At the HISS level, a Mg2NiO3(11-20) slab (space group P-3m1) (7.5 Å thick) shows a magnetic moment per atom of 0.33 μ_B/atom. At the AM05 level, a delafossite silver aluminium oxide(10-10) slab (space group R-3m) (5.8 Å thick) shows a workfunction of 5.56 eV. According to r²SCAN+rVV10, an Ir5CuAl4(110) slab (space group P4/mmm) (4.2 Å thick) (remark: doubtful: it includes the strain energy of another functional's geometry) has a surface formation energy of 2.68 J/m2. According to r2SCAN, a neutral Zn vacancy (next to 2 Se and 2 Te) in HgZnSeTe (space group P1) (32-atom cell) has a theoretical largest energy gap near the Fermi level of 0.486 eV and a theoretical energy separation between the highest filled and lowest empty states of 0.000 eV. According to HSE06, a neutral Te vacancy (next to 4 Cd and 2 Mg) in MgCdTe2 (space group C2/m) (48-atom cell) has a near-Fermi-level density of states (DOS, window half-width ≈ 0.4 eV) of 0.089 states/eV per atom. At the PBEsol+DMFT level, substitutional nitrogen on the oxygen site in Sr2FeTaO6 (space group Fm-3m) (1/24 substitution) (remark: not the ground state) shows a largest long-lived d-shell local moment in the paramagnetic state of 4.678 Bohr magnetons and a largest equal-time local magnetic moment of any d shell of 4.708 Bohr magnetons. At the r²SCAN-L level, substitutional nickel on the titanium site in NiAs-type titanium(II) selenide (1/18 substitution) (remark: doubtful: it includes the strain energy of another functional's geometry) shows a substitution energy of 1.50 eV. According to BEEF-vdW, substitutional sulfur on the chlorine site (site 1 of 2) in Zr6NiCl15 (space group Im-3m) (1/30 substitution) has a near-Fermi-level density of states (DOS, window half-width ≈ 0.4 eV) of 0.319 states/eV per atom.